{"formula": "LiPd2Cu", "sg": "Fm-3m", "case": "(110) surface, 6.4 Å film", "xc": "PET-MAD-S 1.6 (machine-learned potential)", "surface formation energy [J m-2]": 1.41}
{"formula": "Cd2SSe(010) surface", "sg": "Pmc2_1", "case": "14.6 Å film", "xc": "DFT (PBEsol)", "surface formation energy [J m-2]": 0.32}
{"formula": "rock-salt HfC", "sg": "Fm-3m", "case": "(001) surface, 20.9 Å film", "experiment": "HfC (phase not stated): mean surface energy 2.13 J/m² (1723 K, multiphase equilibrium)", "xc": "DFT (PBEsol)", "remark": "doubtful: it includes the strain energy of another functional's geometry", "surface formation energy [J m-2]": 1.99}
{"formula": "Si2Sr(11-20) surface", "sg": "P-3m1", "case": "5.9 Å film", "xc": "vdW-DF-cx", "remark": "doubtful: it includes the strain energy of another functional's geometry", "surface formation energy [J m-2]": 0.89}
{"formula": "HfTiN2", "sg": "P4/mmm", "case": "(110) surface, 8.8 Å film", "xc": "DFT (PBE)", "remark": "doubtful: it includes the strain energy of another functional's geometry", "surface formation energy [J m-2]": 1.29}
{"formula": "Pb5SSe4(010) surface", "sg": "Immm", "case": "6.2 Å film", "xc": "SevenNet-l3i5 (machine-learned potential)", "surface formation energy [J m-2]": 0.10}
{"formula": "N2VW(11-20) surface", "sg": "P-6m2", "case": "7.1 Å film", "xc": "DFT (PBE)", "surface formation energy [J m-2]": 2.52}
{"formula": "FeSi-type ReSi(001) surface", "case": "7.1 Å film", "xc": "DFT (PBEsol)", "surface formation energy [J m-2]": 2.71}
{"formula": "As5Ga3In2(100) surface", "sg": "I-4m2", "case": "4.1 Å film", "xc": "DFT (PBE)", "remark": "doubtful: it includes the strain energy of another functional's geometry", "surface formation energy [J m-2]": 0.42}
{"formula": "AlAuCu2(110) surface", "sg": "Pmmm", "case": "6.6 Å film", "xc": "vdW-DF2", "surface formation energy [J m-2]": 0.78}
{"formula": "Cu6Ni(100) surface", "sg": "C2/m", "case": "12.4 Å film", "xc": "DFT (PBEsol)", "surface formation energy [J m-2]": 1.83}
{"formula": "In(001) surface", "sg": "Fm-3m", "case": "9.2 Å film", "experiment": "In (I4/mmm): mean surface energy 0.63 J/m² (generally measured just below the melting point)", "xc": "DFT (PBE)", "remark": "doubtful: it includes the strain energy of another functional's geometry", "surface formation energy [J m-2]": 0.23}
{"formula": "Al2AsP(11-20) surface", "sg": "R3m", "case": "4.0 Å film", "xc": "PBE+D3(BJ)", "remark": "doubtful: it includes the strain energy of another functional's geometry", "surface formation energy [J m-2]": 0.84}
{"formula": "WC-type NNb(11-20) surface", "case": "5.9 Å film", "xc": "PET-MAD-S 1.6 (machine-learned potential)", "surface formation energy [J m-2]": 3.23}
{"formula": "SiO2", "sg": "Cc", "case": "(010) surface, 13.1 Å film", "experiment": "SiO2 (amorphous): mean surface energy 0.259 J/m² (296 K, surface enthalpy, dried precipitated silica gel, heat of solution calorimetry)", "xc": "r2SCAN meta-GGA", "surface formation energy [J m-2]": 1.97}
{"formula": "MnNiAl", "sg": "P63/mmc", "case": "(11-20) surface, 8.3 Å film", "xc": "SevenNet-l3i5 (machine-learned potential)", "surface formation energy [J m-2]": 1.84}
{"formula": "2H-AlN(10-10) surface", "case": "16.2 Å film", "xc": "MACE-MPA-0+D3(BJ) (machine-learned potential)", "surface formation energy [J m-2]": 2.49}
{"formula": "As3In5Sb2(11-20) surface", "sg": "R3m", "case": "8.9 Å film", "xc": "PBE+D3(BJ)", "remark": "doubtful: it includes the strain energy of another functional's geometry", "surface formation energy [J m-2]": 0.54}
{"formula": "CoSiV(100) surface", "sg": "Pnma", "case": "11.9 Å film", "xc": "PET-MAD-S 1.6 (machine-learned potential)", "surface formation energy [J m-2]": 3.48}
{"formula": "CSi3(11-20) surface", "sg": "R3m", "case": "6.8 Å film", "xc": "Tersoff (force field)", "surface formation energy [J m-2]": 1.41}
{"formula": "SnPbS2", "sg": "P4/mmm", "case": "(110) surface, 11.7 Å film", "xc": "r2SCAN meta-GGA", "remark": "doubtful: it includes the strain energy of another functional's geometry", "surface formation energy [J m-2]": 0.07}
{"formula": "Mo2Si6Ti(001) surface", "sg": "C222", "case": "19.5 Å film", "xc": "DFT-LDA", "remark": "doubtful: it includes the strain energy of another functional's geometry", "surface formation energy [J m-2]": 2.48}
{"formula": "InAl2As3", "sg": "Imm2", "case": "(010) surface, 6.2 Å film", "xc": "DFT (PBE)", "surface formation energy [J m-2]": 0.72}
{"formula": "alpha-Zr", "sg": "P63/mmc", "case": "(0001) surface, 10.3 Å film", "experiment": "Zr (α (hcp), P63/mmc): mean surface energy 1.9 J/m²", "xc": "revPBE", "surface formation energy [J m-2]": 1.52}